First-principles data

Ti3Al4C6 (R-3m), (10-11) surface, ending in C over Ti and Al; r2SCAN meta-GGA; work function 4.73 eV
Ba3Lu2O7 (I4/mmm), (105) surface, ending in Ba over 5 O; r2SCAN meta-GGA; work function 3.95 eV
La3Os(001) surface (Pnma), Os-terminated, with La beneath; r2SCAN meta-GGA; work function 2.97 eV
Sc3O(10-10) surface (P63/mcm), Sc-terminated, with ScO beneath; r2SCAN meta-GGA; work function 3.50 eV
CoNb3S6(10-10) surface (P6322), CoNb2S4-terminated, with CoNb2S4 beneath; r2SCAN meta-GGA; work function 4.50 eV
MnCoSb(100) surface (Fm-3m), Sb-terminated, with 4 Co beneath; r2SCAN meta-GGA; work function 4.50 eV
Hf3Ga2Sb(110) surface (Pbcm), Sb-terminated, with Hf beneath; r2SCAN meta-GGA; work function 4.13 eV
Mg10Ir19B16 (I-43m), (110) surface, ending in Mg4Ir3B4 over 2 Ir; r2SCAN meta-GGA; work function 4.06 eV
MnRhGe(011) surface (Ima2), terminated by a half-occupied layer of Mn, with 2 Ge beneath; r2SCAN meta-GGA; work function 4.52 eV
Bi3Te4(10-11) surface (R-3m), Bi-terminated, with Te, Te, Bi and Te beneath; r2SCAN+rVV10; work function 4.19 eV
Zr2Au2In (P4/mbm), (110) surface, ending in half a plane of Zr over Au; r2SCAN meta-GGA; work function 4.23 eV
GdAgSi(10-10) surface (P-62m), Ag-terminated, with Si beneath; r2SCAN meta-GGA; work function 4.08 eV
L12 ZrIr3(110) surface, terminated by 2 Ir, with ZrIr beneath; r2SCAN meta-GGA; work function 4.66 eV
Zr2InC MAX phase (P63/mmc), (10-11) surface, ending in In over Zr and C; r2SCAN meta-GGA; work function 3.77 eV
AgAsS(101) surface (Pnma), S-terminated, with Ag beneath; r2SCAN meta-GGA; work function 4.60 eV
K6ZnBi5 (Pmmn), (010) surface, ending in K over Bi; r2SCAN+rVV10; work function 2.02 eV
LiMgAuSn(111) surface (F-43m), Mg-terminated, with Au beneath; r2SCAN meta-GGA; work function 3.50 eV
Co9Si4B2(110) surface (I-42m), CoSi2-terminated, with 2 Co beneath; r2SCAN meta-GGA; work function 4.85 eV
BaSr15(114) surface (P4/mmm), BaSr15-terminated, with BaSr15 beneath; r2SCAN meta-GGA; work function 2.69 eV
TiRu4Al3(101) surface (I4/mmm), Al-terminated, with Ru, Al, Ru and Al beneath; r2SCAN meta-GGA; work function 4.59 eV
Rh2MoO6(001) surface (P42/mnm), Rh-terminated, with 2 O beneath; r2SCAN meta-GGA; work function 4.22 eV
CaPd2Al3 (P6/mmm), (0001) surface, ending in Ca2Al6 over CaPd6Al3; r2SCAN meta-GGA; work function 4.17 eV
MoSb2S(100) surface (C2/m), Sb-terminated, with Sb, S and Sb beneath; r2SCAN meta-GGA; work function 4.42 eV
Sr10Bi4O3(001) surface (I4/mmm), SrBi-terminated, with O beneath; r2SCAN+rVV10; work function 2.24 eV
Nb6MnRh(110) surface (Pm-3), terminated by 2 Nb, with 2 Nb and MnRh beneath; r2SCAN meta-GGA; work function 4.02 eV
CoAlSi(001) surface (P21/m), Al-terminated, with CoSi beneath; r2SCAN meta-GGA; work function 3.89 eV
V4GeC2As(10-10) surface (P-6m2), terminated by Ge (out of V2Ge), with 2 V (out of V2As) and 2 C beneath; r2SCAN meta-GGA; work function 4.02 eV
Sr4Ca3Mg(101) surface (P4/mmm), Ca-terminated, with Ca beneath; r2SCAN meta-GGA; work function 2.88 eV
niobium indium carbide MAX phase(10-11) surface, In-terminated, with Nb and C beneath; r2SCAN meta-GGA; work function 4.08 eV
MgCo6AsP3(001) surface (Amm2), terminated by 2 Co, with P beneath; r2SCAN meta-GGA; work function 4.64 eV
silver gallium telluride(100) surface (P-4m2), GaTe-terminated, with AgTe beneath; r2SCAN+rVV10; work function 4.29 eV
Ba2TiNbO6(100) surface (Fm-3m), terminated by a half-occupied layer of Ba2O2, with TiNbO4 beneath; r2SCAN meta-GGA; work function 1.20 eV